Computed values

## aqueous [Pt(OH)<sub>5</sub>(H<sub>2</sub>O)]⁻ ion, singlet octahedral complex
B3LYP-D4/C-PCM with 12 explicit outer waters results
mean Pt–O(hydroxido) bond length: 2.017 angstrom
average Pt–O<sub>w</sub> bond distance: 2.084 angstrom
mean number of hydrogen bonds accepted from the solute by outer-shell water molecules: 6.3
average number of solute–outer water hydrogen bonds with the solute as acceptor: 9.7

## bare (0001)-oriented ruthenium surface, surface Ru atom (bonded to 9 Ru, and to P of the adsorbate; 0.1 Å above the adsorbate-free surface's top heavy atom) beside intact adsorbed PH3, areal coverage of 0.99 per square nanometer
PBEsol ΔSCF on r2SCAN+rVV10 geometries results
remark: its lab check passed, but had no case like this; at best metastable, as a reacted form is lower
Ru 3d5/2 core-electron binding energy (CEBE) from E<sub>F</sub> on a scale anchored to one measured line: 279.72 eV
Ru 3d5/2 BE shift from the substrate signal: -0.28 eV

## a free-standing (010) film of 6 cation layers cut from monoclinic (P21/c) Hf0.5Zr0.5O2, Hf and Zr in alternate planes, at -1.5% biaxial strain, bare
r2SCAN+rVV10 results
remark: not checked against measurements
tension-positive in-plane stress of the strain-matched bulk in the direction of the 5.03 Å cell edge: -4.22 GPa
in-plane normal stress of the equally strained bulk transverse to the 5.03 Å lattice vector (positive in tension): -3.52 GPa
magnitude of the in-plane shear stress along the 5.03 Å cell edge in the bulk crystal at the same strain: 1.37 GPa
tensile surface stress along the 5.03 Å in-plane lattice vector (compression negative): -0.55 N/m
τ<sub>⊥</sub> (surface stress normal to the 5.03 Å cell edge, tension positive): 2.37 N/m
magnitude of the surface stress f<sub>xy</sub> (x along the 5.03 Å cell edge): 0.33 N/m

## a-InGaZnO<sub>4</sub> at a low density of 5.24 g/cm³, Ga atom (bonded to 4 O; 3.66 Å from the defect) at an O vacancy (charge 0; the missing O was bonded to 2 In and 2 Zn; nearest metals In at 1.5 Å, Zn at 2.3 Å, In at 2.3 Å, Zn at 3.3 Å and Ga at 3.4 Å)
LAK on r2SCAN geometries results
remark: such values missed their lab check; a learned potential made the glass
NQCC C_Q for Ga-71: 16.2 MHz

## hydrogenated amorphous silicon carbide (SiC:H) with 42% H (modelled as Si40C44H60), reaction Si-CH3 + H2 → Si-H + CH4 of one molecule with one Si-CH3 bond, at one 1.89 Å bond picked for a low transition state, with the attacked Si bonded to 3 C and 1 Si, and the leaving C to 3 H and 1 Si at angles of 107°, 107° and 119° to the bond
rev-vdW-DF2 on r2SCAN+rVV10 geometries results
remark: not checked against measurements; the glass is a bond-switching model
energy of the pre-reaction complex relative to the gas-phase molecule and the bare glass: 0.36 eV

## reaction Si3H8* → SiH3SiHSiH3* + H* on Ru/Si-terminated CsCl-type RuSi(110) precovered with 1.2 dmbd per nm², 1.7 nm² cell, dmbd: 2,3-dimethylbutadiene
harmonic transition-state theory on optB88-vdW//rev-vdW-DF2 results
remark: the same calculation in rev-vdW-DF2 missed its lab check on clean surfaces' barriers; an adsorbate has partly split; it may split as it lands; the surface itself rearranges
log₁₀ of the forward rate constant k<sub>f</sub> (s⁻¹) at 200 °C: 5.3
log₁₀ of the forward rate constant k<sub>f</sub> (s⁻¹) at 300 °C: 6.6
log₁₀ of the forward rate constant k<sub>f</sub> (s⁻¹) at 400 °C: 7.5

## 3C-SiC (space group F-43m), Ru on C's site
HSE06 results
ZPL position for electron capture by a center of charge +1: 1.35 eV
relaxation energy E<sub>rel</sub> (electron capture, initial charge +1): 0.88 eV
mean phonon energy ħω for electron capture at q = +1: 45 meV
classical NMP barrier (e⁻ capture, initial charge state +1): 0.06 eV

## reaction of HF<sub>2</sub>⁻(aq) with the low-k SiOCH model cluster SiF<sub>3</sub>-CH<sub>3</sub> that cleaves the Si–C bond, 3 added explicit waters, c(etchant) = 1 mol/L, along the associative path
DLPNO-CCSD(T)/CBS//B3LYP-D4 plus ωB97M-V/SMD solvation results
remark: this method missed its lab check; the change with temperature is unreliable
common logarithm of the transition-state theory (TST) rate per bond per second in 1 molar etchant at 80 °C: -6.5

## Mg<sub>3</sub>TiNi<sub>2</sub> intermetallic (space group No. 227), r2SCAN-relaxed structure
r2SCAN results
⟨v<sub>F</sub>⟩: 3.33 ×10⁵ m/s

## amorphous oxide with a metal composition of In:Ga:Zn = 1:3:2, Ga atom (neighbours O at 1.78, 1.83, 1.88 and 2.04 Å; nearest metal Ga at 2.85 Å; 3.0 Å from the defect) at an O vacancy (charge +2; the missing O was bonded to 1 In and 2 Ga; nearest metals Ga at 2.2 Å, In at 2.6 Å, Ga at 3.0 Å, Zn at 3.4 Å and In at 3.5 Å)
r2SCAN results
remark: such values missed their lab check; a learned potential made the glass; includes a lasting rearrangement of the glass
NQCC C_Q for Ga-71: 31.5 MHz
η (EFG): 0.28

## O-adatom-covered ε-TaN(10-11) (N-terminated), simulation cell of 1.12 nm² in the surface plane
rev-vdW-DF2 results
remark: the surface itself rearranges; lies above a mixture of thinner and denser layers in rev-vdW-DF2
Φ at 14.3 adsorbates per nm²: 6.26 eV
mean net charge per adsorbate from Bader analysis, coverage 14.3 per nm²: -1.03 e

## aqueous cleavage of the Sn-O bond of Sn(OH)3-OSn(OH)2CH3 (a cluster model of a tin-oxo resist) by HF with H3O⁺, pathway with the new ligand coordinating to the metal first, 3 additional explicit waters, preformed etchant complex at 1 mol/L
ωB97M-V/SMD//B3LYP-D4 results
remark: this method missed its lab check; includes the metal's uptake of water; the metal may hold too few waters; forms with a further bridge, which can be much lower, were left out
free energy of the pre-reaction complex with respect to the isolated reactants at 25 °C: -92.4 kJ mol⁻¹
Gibbs free energy of the first transition state (Sn-F bond formation) relative to the separated reactants at 25 °C: -46.9 kJ mol⁻¹
ΔG(INT1) at 25 °C relative to separated reactants (scissile bond intact, incoming non-water ligand coordinated to the metal): -106.9 kJ mol⁻¹
Gibbs free energy change from the isolated reactants to the second transition state (involving 2 H transfers) at 25 °C: -87.6 kJ mol⁻¹
G(INT2) − G(separated reactants) at 25 °C (bond intact, new non-aqua ligand on the metal): -114.0 kJ mol⁻¹
Gibbs free energy change from the isolated reactants to transition state 3 (tin–oxygen bond scission) at 25 °C: -77.6 kJ mol⁻¹

## the gas-phase reaction NHBr2 → NHBr + Br
a collision-limit estimate on ωB97M(2)//PBE0-D3(BJ) results
remark: not checked against measurements
log10 of an upper bound on the high-pressure rate constant in s⁻¹ at 200 °C: -1.6
log10 of an upper bound on the high-pressure rate constant in s⁻¹ at 300 °C: 1.6
log10 of an upper bound on the high-pressure rate constant in s⁻¹ at 400 °C: 3.8

## water-solvated [Zn(H<sub>3</sub>SiO<sub>4</sub>)<sub>2</sub>(H<sub>2</sub>O)<sub>3</sub>] complex, trigonal bipyramidal, singlet, ligand bound by 2 O, protonated at O ×6; ligand, in any protonation state: silicate
ωB97M-V/SMD//B3LYP-D4 with no outer waters results
IAO-derived charge on the zinc atom: 1.57 e
IAO fragment charge averaged over the H<sub>3</sub>SiO<sub>4</sub> ligands: -0.86 e
average H2O ligand charge (IAO): 0.05 e
charge of the most positive hydrogen atom in the intrinsic atomic orbital basis: 0.438 e

## gas-phase reaction Hf(vinyl)4 → HfH(vinyl)3 + C2H2
CCSD(T)//PBE0-D3(BJ) results
remark: not checked against measurements
ΔH<sub>rxn</sub> at 298 K: 177.6 kJ mol⁻¹

## C54 TiSi2(001) with 15.9 O atoms per nm², deposited at random and annealed, mean of 2 samples, 157 Å² surface cell, with a the shortest axis and c the longest
r2SCAN + Boltzmann transport results
remark: this method missed its lab check on pure metals; the bare face reconstructs in this cell
non-specularity 1 − p of electron scattering (0 if specular): 0.709
Δρ·d per surface, thick-film limit, averaged over current directions: 11.65 μΩ cm nm
surface-scattering contribution to the resistivity–thickness product per surface, thick-film limit, current along [100]: 13.10 μΩ cm nm
surface-scattering contribution to the resistivity–thickness product per surface, thick-film limit, current along [010]: 10.19 μΩ cm nm

## the aqueous equilibrium [In(OH)3(H2O)3] ⇌ [In(OH)4]⁻ + 2 H2O + H⁺
ωB97M-V/SMD//B3LYP-D4 with no outer waters and a literature proton hydration energy results
remark: this method missed its lab check; the method's mean absolute error on like measurements is 4.1 log units
acid dissociation constant (pKa) at 25 °C: 6.0
ΔG°_rxn(25 °C): 34.4 kJ mol⁻¹

## splitting of chemisorbed MoF<sub>4</sub> into adsorbed MoF<sub>3</sub> and a fluorine adatom on Si-terminated Mo<sub>5</sub>Si<sub>3</sub>(110)
harmonic transition-state theory on rev-vdW-DF2 results
remark: this method missed its lab check on barriers; the saddle is mainly another motion than the bond's breaking; further bonds break past the saddle
log₁₀ of the forward rate constant k<sub>f</sub> (s⁻¹) at 200 °C: 10.4
log₁₀ of the forward rate constant k<sub>f</sub> (s⁻¹) at 300 °C: 10.7
log₁₀ of the forward rate constant k<sub>f</sub> (s⁻¹) at 400 °C: 11.0
log10 of the reverse rate constant in s⁻¹ at 300 °C, per site at unit coverages: 3.9

## Mo (110), bare, reaction Ru(EtCp)(dmpd) → Ru(EtCp)* + dmpd* (Ru(EtCp)(dmpd) = (2,4-dimethylpentadienyl)(ethylcyclopentadienyl)ruthenium), lateral cell area: 1.12 nm²
r2SCAN+rVV10 results
remark: not checked against measurements
ΔE, separated reactants → adsorbed products: -5.34 eV

## methylated amorphous SiO2 (a model of SiOCH), with 2.8 Si-CH3 and 1.4 OH per nm², carrying the product of O-H* + Ru(dmbd)(CO)3 → O-Ru(CO)3(dmbd·H)*, reaction Ru(CO)3(dmbd·H)* + H2 → RuH(CO)3(dmbd·H)* + H* (with that H on an atom that held the fragment), 1.45 nm² periodic slab, gas held at 10 Pa
transition-state theory on ωB97M-V//r2SCAN+rVV10 results
remark: not checked against measurements; one patch of a glass that a learned potential made; the slab may have a lower form; with estimated vibrations
log10 of the rate constant from the adsorbed state in s⁻¹ at 250 °C: -1.0

## Si<sub>42</sub>C<sub>10</sub>O<sub>64</sub> model of amorphous silicon oxycarbide containing 9 at.% carbon and no hydrogen, one Ar atom, transition state, bottleneck of one cell, ring atoms: 6 Si, 1 C and 5 O, center to nearest atom of unperturbed glass: 1.79 Å, shortest contact: 2.44 Å for Ar–O
r2SCAN+rVV10 results
remark: the glass is a bond-switching model
highest harmonic frequency of the guest (host atoms fixed): 300 cm^-1
harmonic vibrational frequency of the guest's 2nd highest mode with the glass atoms frozen: 280 cm^-1

## W (110), bare, reaction Hf(NMe2)4 → C8H23HfN4* + H* (by C-H scission; Hf(NMe2)4 = tetrakis(dimethylamido)hafnium) at a full inhibitor layer of aniline (bound by aniline → C6H6N* + ½ H2; 2.0 per nm²), lateral cell area: 1.48 nm²
rev-vdW-DF2//r2SCAN+rVV10 results
remark: not checked against measurements; its electronic state is in doubt
activation energy from the adsorbed state: 0.57 eV

## Si(100)-(2×1) with every dimer capped by one OH and one H, the OH groups aligned on one side of the row, surface Si atom (bonded to O and 2 Si, and to F of the adsorbate; 1.5 Å below the adsorbate-free surface's top heavy atom) beside reacted F2 (split into 2 × F (on Si)), areal coverage of 0.85 per square nanometer
PBEsol ΔSCF on r2SCAN+rVV10 geometries results
remark: other products may be lower
Si 2p3/2 XPS peak position on a binding-energy scale zeroed at the adsorbate-free surface's vacuum level and calibrated with one measured line: 105.46 eV
Si 2p3/2 BE shift from the substrate signal: 1.75 eV

## metallic lead (Pb) (space group No. 225), (111)-oriented surface, unreconstructed surface
RPBE on rescaled PBEsol geometries results
remark: not checked against measurements
vacuum work function: 3.59 eV
measured: work function = 4.05 eV (single crystal, (111) face, angle-resolved photoemission)

## amorphous oxide with a metal composition of In:Ga:Zn = 5:1:6, Zn atom (bonded to 4 O; 3.83 Å from the defect) at interstitial H (charge +1; as a hydroxyl; nearest metals Zn at 2.5 Å, Zn at 2.6 Å, In at 2.7 Å, In at 3.0 Å and Zn at 3.3 Å)
r2SCAN results
remark: not checked against measurements; a learned potential made the glass; without the cell's charged background, about 0.2 eV higher per unit of positive charge; with the core hole its sign may differ
Zn 1s binding energy shift without final-state effects, relative to the Zn average in the defect-free film: 0.03 eV
ΔE<sub>B</sub>(Zn 1s, initial state) with respect to the same site in the defect-free cell: -0.20 eV

## fcc Cu Σ5(001) twist GB with P solute, sitting substitutionally on Cu positions, solute excess counted as 1.56 solute atoms per nm²
PBEsol + Landauer transport results
remark: the same calculation in r2SCAN missed its lab check on pure metals' clean boundaries; the solute changed the boundary's structure; may not be converged
solute-induced increase in specific grain boundary resistance: 0.139 fΩ m²
specific resistance (resistance × area): 0.299 fΩ m²
R̄: 24.9 %
areal Landauer conductance: 0.8332 ×10¹⁵ S/m²

## β-Ga2O3 (space group C2/m), N on O's site next to interstitial H, charge 0, on the O site with 3 Ga at 1.84 to 1.94 Å
r2SCAN results
remark: such values missed their lab check, which had only other elements
initial-state chemical shift of the Ga 2p binding energy with respect to the defect-free host, averaged over 2 atoms located 2.0 Å from the center of the defect: -0.09 eV
initial-state Ga 2p BE shift vs. pristine bulk (one atom, 2.1 Å from defect center): -0.04 eV
initial-state chemical shift of the Ga 2p binding energy with respect to the defect-free host, averaged over 2 atoms located 2.9 Å from the center of the defect: 0.10 eV
initial-state Ga 2p BE shift vs. pristine bulk (one atom, 3.0 Å from defect center): 0.13 eV

## wurtzite Al<sub>0.67</sub>Sc<sub>0.33</sub>N in which Mg replaces 8.33% of the cations and O replaces 8.33% of the anions, no applied stress, one quasirandom Al<sub>28</sub>Sc<sub>16</sub>Mg<sub>4</sub>N<sub>44</sub>O<sub>4</sub> supercell, single-domain homogeneous reversal by way of the h-BN-type structure
HSE06 on r2SCAN+rVV10 geometries results
remark: not checked against measurements
ferroelectric switching energy barrier: 75.7 meV per formula unit

## gaseous 1,4-C6H4(NH2)2, name: 1,4-diaminobenzene
CCSD(T)//ωB97X-D3(BJ) results
first vertical ionization energy: 7.26 eV
first adiabatic ionization energy: 6.77 eV

## amorphous oxide with a metal composition of In:Ga:Zn = 2:1:2, O atom (bonded to 2 In and 1 Zn; 3.84 Å from the defect) at an O vacancy holding one H (charge -1; as H on metal; the missing O was bonded to 2 In and 2 Zn; nearest metals In at 2.2 Å, In at 2.2 Å, Zn at 2.5 Å, Zn at 2.9 Å and Zn at 3.0 Å)
LAK on r2SCAN geometries results
remark: such values missed their lab check; a learned potential made the glass; it may ionize in a larger cell; metals trap two of the electrons, and in HSE06 such forms are almost never as stable as charge +1; includes a lasting rearrangement of the glass
¹⁷O C_Q: 3.16 MHz

## adsorbed Ca atom on the Al termination of I4/mmm Al<sub>4</sub>Ca(112), bulk-truncated surface, most stable termination
PBEsol + transition-state theory with r2SCAN vibrations results
remark: the same calculation in r2SCAN missed its lab check on pure metals' adatoms
decimal logarithm of the defect diffusivity in cm²/s for surface migration across [-110] at 300 °C: -11.8
log10 of the surface-layer thickness–diffusivity product for mass transport (δD, cm^3 s^-1), 100 °C, across [-110], at exact stoichiometry: -38.8
log10 of the surface-layer thickness–diffusivity product for mass transport (δD, cm^3 s^-1), 300 °C, across [-110], at exact stoichiometry: -27.5
log10 of the surface-layer thickness–diffusivity product for mass transport (δD, cm^3 s^-1), 400 °C, across [-110], at exact stoichiometry: -24.4

## a free-standing (-111) film of 5 cation layers cut from monoclinic (P21/c) ZrO2, with 2 H2O taken up on each face per 44 Å² cell
r2SCAN+rVV10 results
remark: not checked against measurements
layer-averaged bond length for cation layer 1 (layer 1 outermost, both faces averaged): 2.146 angstrom
layer-averaged bond length for cation layer 2 (layer 1 outermost, both faces averaged): 2.142 angstrom
layer-averaged bond length for cation layer 3 (layer 1 outermost, both faces averaged): 2.141 angstrom